Calculated properties

compound & symmetry & case & method & remark & result \\
\hline
AlCHf₂ MAX phase & - & - & PBEsol & - & N(E) within ~0.2 eV of EF 0.292 states/eV per atom; polycrystalline shear modulus in the Voigt-Reuss-Hill approximation 111.3 GPa; VRH Young's modulus 265.4 GPa; single-crystal elastic constant C11 304.5 GPa; single-crystal elastic constant C12 68.12 GPa; single-crystal elastic constant C13 70.84 GPa \\
C₃SiTiV & P3m1, No. 156 & +3.6% shear strain between [11-20] and [1-100] & WC & - & N(E) within ~0.2 eV of EF 0.432 states/eV per atom; strain energy 4.651 meV/atom; τ 3.598 GPa \\
CGe₂SiSn₄ & Amm2, No. 38 & -1.6% uniaxial strain along [100] & WC & - & N(E) within ~0.2 eV of EF 0.185 states/eV per atom \\
CoMn₃ & Pm3̄m, No. 221 & - & GAM & doubtful: a missing or small moment may come from starting with too little spin, or none & N(E) within ~0.2 eV of EF 1.518 states/eV per atom \\
Ru₂SbTa & P4/mmm, No. 123 & on the lattice of HfRu2Sb & MS2 & - & N(E) within ~0.2 eV of EF 0.964 states/eV per atom; average band velocity magnitude at EF 3.425 10⁵ m/s \\
FeRhNi4 & Amm2 & - & PBEsol & - & N(E) within ~0.2 eV of EF 0.993 states/eV per atom; near-EF spin polarization -53.17 %; polycrystalline shear modulus in the Voigt-Reuss-Hill approximation 93.47 GPa; VRH Young's modulus 247.1 GPa; maximum site-projected spin moment 2.837 Bohr magnetons; Poisson's ratio νH in the Hill approximation 0.322 \\
BaRu2GeAs & I4mm & - & r²SCAN & - & N(E) within ~0.2 eV of EF 0.451 states/eV per atom; free-carrier plasma energy averaged over all directions 3.420 eV; unscreened plasma energy in the basal plane 3.044 eV; c-axis Drude plasma frequency 4.070 eV; ⟨ρλ⟩ (orientational average) 20.41 10⁻¹⁶ Ω m²; ρλ figure of merit for basal-plane transport 26.00 10⁻¹⁶ Ω m² \\
Ba2LiAuAs2 & P-6m2 & +2% biaxial strain in the (10-10) plane & vdW-DF3-opt2 & - & N(E) within ~0.2 eV of EF 0.026 states/eV per atom \\
AlGa₂Sb₅Tl₂ & R3m, No. 160 & - & r²SCAN & - & N(E) within ~0.2 eV of EF 0.040 states/eV per atom \\
ZrCu6Al & P4/mmm & on the lattice of ZrNi6Al & rMS-RPBEl & - & N(E) within ~0.2 eV of EF 0.509 states/eV per atom \\
AlBa₂Cu & R3m, No. 160 & - & rev-vdW-DF2 & - & N(E) within ~0.2 eV of EF 0.892 states/eV per atom; average band velocity magnitude at EF 2.820 10⁵ m/s \\
GaSc₃Zn₂ & P3̄m1, No. 164 & +0.8% biaxial strain in the (0001) plane & v2-sregTM & - & N(E) within ~0.2 eV of EF 0.748 states/eV per atom \\
AlCu₂Pt & P4/mmm, No. 123 & - & BLYP & - & N(E) within ~0.2 eV of EF 0.396 states/eV per atom; average band velocity magnitude at EF 6.912 10⁵ m/s \\
AgSn & Pmma, No. 51 & on the lattice of AgAl & vdW-DF3-opt1 & - & N(E) within ~0.2 eV of EF 0.315 states/eV per atom; average band velocity magnitude at EF 10.45 10⁵ m/s \\
Au₂BiIn₂Sb & P4̄m2, No. 115 & +2% biaxial strain in the (001) plane & r2SCAN+SOC & - & N(E) within ~0.2 eV of EF 0.373 states/eV per atom; strain energy 6.329 meV/atom; mean in-plane stress (negative in compression) 1.770 GPa \\
IrSr₂Zn & R3m, No. 160 & - & r²SCAN & - & N(E) within ~0.2 eV of EF 0.708 states/eV per atom; free-carrier plasma energy averaged over all directions 3.804 eV; unscreened plasma energy in the basal plane 3.799 eV; c-axis Drude plasma frequency 3.816 eV; ⟨ρλ⟩ (orientational average) 16.51 10⁻¹⁶ Ω m²; ρλ figure of merit for basal-plane transport 17.17 10⁻¹⁶ Ω m² \\
SrZn5 & P6/mmm & - & HSE06 & - & N(E) within ~0.2 eV of EF 0.307 states/eV per atom \\
IrAl2 & Fm-3m & - & HSE06 & - & N(E) within ~0.2 eV of EF 0.355 states/eV per atom; average band velocity magnitude at EF 10.15 10⁵ m/s \\
PdTa₃Zn₂ & P4/mmm, No. 123 & - & HSE06 & - & N(E) within ~0.2 eV of EF 0.458 states/eV per atom; polycrystalline shear modulus in the Voigt-Reuss-Hill approximation 89.32 GPa; VRH Young's modulus 229.7 GPa; single-crystal elastic constant C11 348.7 GPa; single-crystal elastic constant C12 83.56 GPa; single-crystal elastic constant C13 121.0 GPa \\
Cr3Si-type PtV₃ & - & - & HSE06 & - & N(E) within ~0.2 eV of EF 0.934 states/eV per atom \\
B₂Ir₃Sr & P6/mmm, No. 191 & on the lattice of BaIr3B2 & AM05+U & - & N(E) within ~0.2 eV of EF 0.179 states/eV per atom \\
Co2TaAl3 & Cmmm & - & OFR2 & - & N(E) within ~0.2 eV of EF 0.678 states/eV per atom \\
Co₂IrSi₃ & P4/mmm, No. 123 & on the lattice of Ru2IrSi3 & BLYP & - & N(E) within ~0.2 eV of EF 0.937 states/eV per atom; near-EF spin polarization -33.92 %; maximum site-projected spin moment 0.515 Bohr magnetons \\
Mn2W & C2/m & - & LDA & - & N(E) within ~0.2 eV of EF 1.263 states/eV per atom; near-EF spin polarization 43.67 %; maximum site-projected spin moment 1.528 Bohr magnetons \\
Nd2AuZnSi2 & P-6m2 & at 4 GPa & LDA (VWN) & - & N(E) within ~0.2 eV of EF 4.078 states/eV per atom; near-EF spin polarization 94.05 %; maximum site-projected spin moment 3.268 Bohr magnetons \\
CV₂ & P3̄m1, No. 164 & - & mBEEF & - & N(E) within ~0.2 eV of EF 0.431 states/eV per atom; average band velocity magnitude at EF 2.401 10⁵ m/s \\
Pb₂Y & Cmcm, No. 63 & -1.5% biaxial strain in the (100) plane & r²SCAN & - & N(E) within ~0.2 eV of EF 0.476 states/eV per atom \\
HfNb2CN2 & Immm & - & optB88-vdW & - & N(E) within ~0.2 eV of EF 0.433 states/eV per atom \\
Al₂FeNi & P4/mmm, No. 123 & on the lattice of FePdAl2 & TPSS & - & N(E) within ~0.2 eV of EF 0.538 states/eV per atom; average band velocity magnitude at EF 3.086 10⁵ m/s \\
B₄VY & P6/mmm, No. 191 & - & HSE06 & - & N(E) within ~0.2 eV of EF 0.156 states/eV per atom \\
ordered ScTe₀.₅Se₀.₅ & P6̄m2, No. 187 & - & HSE06 & - & N(E) within ~0.2 eV of EF 0.471 states/eV per atom; average band velocity magnitude at EF 3.474 10⁵ m/s \\
Mo₅NbW₂ & C2/m, No. 12 & - & OFR2 & - & N(E) within ~0.2 eV of EF 0.528 states/eV per atom \\